Calculated properties

- NaFe(PO4)F (Pbcn): r2SCAN+U number of 2p electrons per fluorine atom in filled states 5.7, DOS-weighted average of E − E_VBM over occupied F 2p states -3.37 eV
- C6H9ClN2O6P2 (P-1): r2SCAN+rVV10 number of 2p electrons per carbon atom in filled states 2.7, DOS-weighted average of E − E_VBM over occupied C 2p states -5.70 eV, number of 1s electrons per hydrogen atom in filled states 0.5, DOS-weighted average of E − E_VBM over occupied H 1s states -7.35 eV, number of 3p electrons per phosphorus atom in filled states 1.3, DOS-weighted average of E − E_VBM over occupied P 3p states -6.42 eV
- La3Pd3Al8 (Immm): r2SCAN number of 3p electrons per aluminum atom in filled states 2.1, centre of gravity of the occupied Al 3p states with respect to the Fermi energy -2.79 eV
- V5As3 (Pnma): r2SCAN number of 3d electrons per vanadium atom in filled states 4.0, centre of gravity of the occupied V 3d states with respect to the Fermi energy -2.00 eV, number of 4s electrons per arsenic atom in filled states 1.6, centre of gravity of the occupied As 4s states with respect to the Fermi energy -12.27 eV, number of 4p electrons per arsenic atom in filled states 3.9, centre of gravity of the occupied As 4p states with respect to the Fermi energy -4.45 eV
- C13H19N3O5 (P2_1): r2SCAN+rVV10 number of 2p electrons per nitrogen atom in filled states 3.6, DOS-weighted average of E − E_VBM over occupied N 2p states -6.99 eV
- Rh5Zn4In (P4/mmm): r2SCAN number of 4d electrons per rhodium atom in filled states 8.7, centre of gravity of the occupied Rh 4d states with respect to the Fermi energy -1.98 eV, number of 3d electrons per zinc atom in filled states 10, centre of gravity of the occupied Zn 3d states with respect to the Fermi energy -6.71 eV, number of 5s electrons per indium atom in filled states 1.0, centre of gravity of the occupied In 5s states with respect to the Fermi energy -6.69 eV
- Bi2ZnTiO6 (P4mm): r2SCAN number of 3d electrons per titanium atom in filled states 2.0, DOS-weighted average of E − E_VBM over occupied Ti 3d states -3.82 eV, number of 2p electrons per oxygen atom in filled states 5.0, DOS-weighted average of E − E_VBM over occupied O 2p states -3.08 eV
- Ni2SiAs (Pbca): r2SCAN number of 4p electrons per arsenic atom in filled states 3.6, centre of gravity of the occupied As 4p states with respect to the Fermi energy -4.29 eV
- Li2Tl2GeTe4 (Fmm2): r2SCAN+rVV10 number of 5s electrons per tellurium atom in filled states 1.8, DOS-weighted average of E − E_VBM over occupied Te 5s states -10.50 eV, number of 5p electrons per tellurium atom in filled states 4.5, DOS-weighted average of E − E_VBM over occupied Te 5p states -1.85 eV
- MnPd2O6 (Pnnm): r2SCAN number of 3d electrons per manganese atom in filled states 4.8, DOS-weighted average of E − E_VBM over occupied Mn 3d states -3.68 eV, number of 4d electrons per palladium atom in filled states 7.8, DOS-weighted average of E − E_VBM over occupied Pd 4d states -4.24 eV, number of 2p electrons per oxygen atom in filled states 4.8, DOS-weighted average of E − E_VBM over occupied O 2p states -3.66 eV
- LaRh2Si (Cmcm): r2SCAN number of 3p electrons per silicon atom in filled states 2.7, centre of gravity of the occupied Si 3p states with respect to the Fermi energy -3.70 eV
- MgIr3B (R-3m): r2SCAN number of 5d electrons per iridium atom in filled states 8.0, centre of gravity of the occupied Ir 5d states with respect to the Fermi energy -3.18 eV, number of 2p electrons per boron atom in filled states 2.6, centre of gravity of the occupied B 2p states with respect to the Fermi energy -5.18 eV
- La2PdPtO6 (C2/m): r2SCAN number of 5d electrons per lanthanum atom in filled states 1.1, DOS-weighted average of E − E_VBM over occupied La 5d states -3.60 eV, number of 4f electrons per lanthanum atom in filled states 0.2, DOS-weighted average of E − E_VBM over occupied La 4f states -2.73 eV, number of 4d electrons per palladium atom in filled states 8.5, DOS-weighted average of E − E_VBM over occupied Pd 4d states -2.56 eV
- HfTaMnFe (F-43m): r2SCAN number of 5d electrons per hafnium atom in filled states 3.2, centre of gravity of the occupied Hf 5d states with respect to the Fermi energy -2.87 eV, number of 5d electrons per tantalum atom in filled states 4.0, centre of gravity of the occupied Ta 5d states with respect to the Fermi energy -2.87 eV, number of 3d electrons per manganese atom in filled states 6.0, centre of gravity of the occupied Mn 3d states with respect to the Fermi energy -1.80 eV
- Ta3W(PO4)6 (R3): r2SCAN+U number of 2p electrons per oxygen atom in filled states 5.0, DOS-weighted average of E − E_VBM over occupied O 2p states -5.51 eV
- TaSe2Br2 (P-1): r2SCAN+rVV10 number of 5d electrons per tantalum atom in filled states 3.8, number of 4p electrons per selenium atom in filled states 4.1, DOS-weighted average of E − E_VBM over occupied Se 4p states -3.86 eV, number of 4p electrons per bromine atom in filled states 5.3, DOS-weighted average of E − E_VBM over occupied Br 4p states -3.43 eV
- Mg2(BO3)F (Pnma): r2SCAN number of 2p electrons per boron atom in filled states 1.0, DOS-weighted average of E − E_VBM over occupied B 2p states -4.40 eV, number of 2p electrons per oxygen atom in filled states 5.2, DOS-weighted average of E − E_VBM over occupied O 2p states -2.74 eV, number of 2p electrons per fluorine atom in filled states 5.8, DOS-weighted average of E − E_VBM over occupied F 2p states -4.91 eV
- rozenite (FeSO4·4H2O): r2SCAN+U+rVV10 number of 2p electrons per oxygen atom in filled states 5.0, DOS-weighted average of E − E_VBM over occupied O 2p states -5.23 eV
- Ho2RuB6 (Pbam): r2SCAN number of 5d electrons per holmium atom in filled states 2.0, centre of gravity of the occupied Ho 5d states with respect to the Fermi energy -4.18 eV, number of 4d electrons per ruthenium atom in filled states 7.0, centre of gravity of the occupied Ru 4d states with respect to the Fermi energy -3.42 eV, number of 2p electrons per boron atom in filled states 2.5, centre of gravity of the occupied B 2p states with respect to the Fermi energy -4.44 eV
- Rb2HgF5 (C2/c): r2SCAN number of 4p electrons per rubidium atom in filled states 6.0, DOS-weighted average of E − E_VBM over occupied Rb 4p states -8.27 eV, number of 5d electrons per mercury atom in filled states 9.5, DOS-weighted average of E − E_VBM over occupied Hg 5d states -5.27 eV, number of 2p electrons per fluorine atom in filled states 5.7, DOS-weighted average of E − E_VBM over occupied F 2p states -2.48 eV
- Ta8Rh (I4/mmm): r2SCAN number of 5d electrons per tantalum atom in filled states 4.0, centre of gravity of the occupied Ta 5d states with respect to the Fermi energy -1.93 eV, number of 4d electrons per rhodium atom in filled states 8.2, centre of gravity of the occupied Rh 4d states with respect to the Fermi energy -3.23 eV
- MgNi6Ga5 (Cmmm): r2SCAN number of 3d electrons per nickel atom in filled states 9.0, centre of gravity of the occupied Ni 3d states with respect to the Fermi energy -2.10 eV, number of 4s electrons per gallium atom in filled states 1.1, centre of gravity of the occupied Ga 4s states with respect to the Fermi energy -7.66 eV, number of 4p electrons per gallium atom in filled states 2.5, centre of gravity of the occupied Ga 4p states with respect to the Fermi energy -4.44 eV
- PdC10N2H10I2 (C2/m): r2SCAN+rVV10 number of 2p electrons per nitrogen atom in filled states 3.5, DOS-weighted average of E − E_VBM over occupied N 2p states -5.97 eV, number of 1s electrons per hydrogen atom in filled states 0.7, DOS-weighted average of E − E_VBM over occupied H 1s states -6.71 eV, number of 4d electrons per palladium atom in filled states 8.9, DOS-weighted average of E − E_VBM over occupied Pd 4d states -1.86 eV
- KTl2CaCl5 (Cmc2_1): r2SCAN+rVV10 number of 3p electrons per potassium atom in filled states 6.0, DOS-weighted average of E − E_VBM over occupied K 3p states -12.08 eV, number of 6s electrons per thallium atom in filled states 1.9, DOS-weighted average of E − E_VBM over occupied Tl 6s states -3.17 eV, number of 6p electrons per thallium atom in filled states 0.7, number of 3p electrons per chlorine atom in filled states 5.6
- Y3Ni3In (Cmcm): r2SCAN number of 5p electrons per indium atom in filled states 2.6, centre of gravity of the occupied In 5p states with respect to the Fermi energy -2.46 eV
- LaMg3Sn2 (C2/m): r2SCAN number of 5d electrons per lanthanum atom in filled states 2.3, centre of gravity of the occupied La 5d states with respect to the Fermi energy -2.08 eV, number of 4f electrons per lanthanum atom in filled states 0.2, centre of gravity of the occupied La 4f states with respect to the Fermi energy -1.38 eV, number of 5s electrons per tin atom in filled states 1.6, centre of gravity of the occupied Sn 5s states with respect to the Fermi energy -7.84 eV
- FePt2 (P-62m): r2SCAN number of 3d electrons per iron atom in filled states 6.5, centre of gravity of the occupied Fe 3d states with respect to the Fermi energy -3.60 eV, number of 5d electrons per platinum atom in filled states 9.0, centre of gravity of the occupied Pt 5d states with respect to the Fermi energy -3.50 eV
- Y2RuSn2 (Ibam): r2SCAN number of 5p electrons per tin atom in filled states 2.8, centre of gravity of the occupied Sn 5p states with respect to the Fermi energy -2.46 eV
- CsHSO4 (P21/c): r2SCAN number of 5p electrons per cesium atom in filled states 6.0, DOS-weighted average of E − E_VBM over occupied Cs 5p states -5.54 eV, number of 1s electrons per hydrogen atom in filled states 0.4, DOS-weighted average of E − E_VBM over occupied H 1s states -8.21 eV, number of 3p electrons per sulfur atom in filled states 1.3, DOS-weighted average of E − E_VBM over occupied S 3p states -5.90 eV
- Ag4SBr2 (P2_1/m): r2SCAN+rVV10 number of 4d electrons per silver atom in filled states 9.8, DOS-weighted average of E − E_VBM over occupied Ag 4d states -3.58 eV, number of 3p electrons per sulfur atom in filled states 4.9, DOS-weighted average of E − E_VBM over occupied S 3p states -3.16 eV, number of 4p electrons per bromine atom in filled states 5.5, DOS-weighted average of E − E_VBM over occupied Br 4p states -3.11 eV
- K2ThCl8 (C2/m): r2SCAN+rVV10 number of 3p electrons per potassium atom in filled states 6.0, DOS-weighted average of E − E_VBM over occupied K 3p states -11.40 eV, number of 6d electrons per thorium atom in filled states 2.0, number of 5f electrons per thorium atom in filled states 0.6, DOS-weighted average of E − E_VBM over occupied Th 5f states -1.00 eV, number of 3p electrons per chlorine atom in filled states 5.4
- CrMnGaC (P-3m1): r2SCAN number of 3d electrons per chromium atom in filled states 5.1, centre of gravity of the occupied Cr 3d states with respect to the Fermi energy -2.66 eV, number of 3d electrons per manganese atom in filled states 5.7, centre of gravity of the occupied Mn 3d states with respect to the Fermi energy -2.75 eV, number of 4s electrons per gallium atom in filled states 1.1, centre of gravity of the occupied Ga 4s states with respect to the Fermi energy -6.85 eV